Simulation summary

r2SCAN+rVV10 run on HfNiSi (R-3m, no. 166), neutral Hf_Ni (7-fold site), 36-atom supercell, elemental reference states (remark: doubtful: it includes the strain energy of another functional's geometry) finished: defect formation enthalpy ΔHf = 5.66 eV
PBEsol+DMFT run on Fe2IrAl3(110) surface (P4/mmm, no. 123), 8.2 Å slab finished: largest lasting magnetic moment of any d shell in the paramagnetic regime = 1.717 Bohr magnetons, largest instantaneous d-shell magnetic moment = 2.213 Bohr magnetons, quasiparticle mass enhancement 1/Z = 2.913
LDA run on SrCa3Se4 (Imma) finished: CBM effective mass = 0.38 m_e
TM run on RaSrHfSnO6 (F-43m, no. 216), Ba_Ra, sublattice concentration 1/4 finished: computed width of the largest electronic gap close to EF = 4.097 eV, computed E_gap (HOMO-LUMO) = 4.097 eV
MS-B86bl run on Ca2Al2O5 (dicalcium aluminate) (Ima2, no. 46), Zn_Al (6-fold site), sublattice concentration 1/8 finished: computed width of the largest electronic gap close to EF = 4.211 eV, computed E_gap (HOMO-LUMO) = 0.000 eV
HSE06 run on MgLa2Pd3As4 (P-4m2), Li substituting for Mg, 1 in 4 (remark: doubtful: it includes the strain energy of another functional's geometry) finished: substitution energy = -0.21 eV
r2SCAN run on Hf3Zr3CN5 (Pmm2, no. 25), neutral Hf_Zr (site 3 of 3), supercell of 24 atoms finished: electronic density of states near the Fermi level (within about 0.4 eV) = 0.263 states/eV per atom
SCAN+rVV10 run on Bi2SeO6(110) surface (Ccce, no. 68), 5.3 Å slab (remark: doubtful: it includes the strain energy of another functional's geometry) finished: surface energy per unit area = 0.43 J/m²
r2SCAN run on PtAgCu2 (R-3m, no. 166), Co_Pt, 12.5% Co-doped finished: unit cell dimension a = 2.731 Å, cell parameter along the c axis = 51.69 Å, ⟨dNN⟩ (dopant site, 12-fold coordination) = 2.658 Å, atomic volume change ΔΩ/Ω0 = -0.839 %
PBEsol run on PtAu15 (P-6m2), Zn substituting for Au (site 2 of 5), 6.67% Zn finished: electronic density of states near the Fermi level (within about 0.4 eV) = 0.321 states/eV per atom
PBEsol run on SnNb2O6 (C2/c), (001) surface, 8.3 Å film finished: EA = 4.60 eV
PBEsol+U run on PrTeCl(100) surface (P4/nmm, no. 129), 4.4 Å slab (remark: doubtful: it includes the strain energy of another functional's geometry) finished: surface energy per unit area = 0.51 J/m²
PET-OMat-S (machine-learned potential) run on ScZn2Ga (P4/mmm, no. 123), neutral Sc_Zn, 32-atom supercell, elemental reference states finished: defect formation enthalpy ΔHf = 0.10 eV
r2SCAN run on Ga6N3P2As (Pm, no. 6), Zn_Ga (site 4 of 6), sublattice concentration 1/12 finished: substitution energy = 0.55 eV
PBEsol run on ordered Hf0.5Zr0.5O2 (P-4m2, no. 115), +1.2% biaxial strain in the (001) plane finished: unit cell dimension a = 3.612 Å, cell parameter along the c axis = 5.130 Å
HSE06 run on PtPdAgGa (P4mm, no. 99) finished: electronic density of states near the Fermi level (within about 0.4 eV) = 0.205 states/eV per atom
HSE06 run on PtAg2 (P2/m, no. 10) (remark: doubtful: it includes the strain energy of another functional's geometry) finished: formation energy per atom = -0.03 eV atom⁻¹
r2SCAN run on Sc5GeS5 (C2/m, no. 12) finished: mean interatomic distance between sulfur and its 4 nearest neighbouring atoms = 2.616 Å
HSE06 run on Nb2FeGa3(10-10) surface (P63/mmc, no. 194), 4.4 Å slab finished: computed band gap = 0.00 eV
PET-OMat-S (machine-learned potential) run on Mo5RuPtAl (Pmm2, no. 25), neutral H_i, 32-atom supercell, elemental reference states finished: defect formation enthalpy ΔHf = 0.52 eV
TM run on LaRu2Ga2B (P4/mmm), Sn substituting for Ga, 1 in 8 (remark: doubtful: it includes the strain energy of another functional's geometry) finished: substitution energy = 0.27 eV
r2SCAN run on NbCuSn(010) surface (Pnma, no. 62), 7.8 Å slab finished: vacuum work function = 4.25 eV
LDA run on ScInS3 (P21/m, no. 11) finished: computed band gap = 1.51 eV
HSE06 run on CaCu6Si2 (P4/mmm, no. 123), Pb_Si, sublattice concentration 1/8 finished: electronic density of states near the Fermi level (within about 0.4 eV) = 0.233 states/eV per atom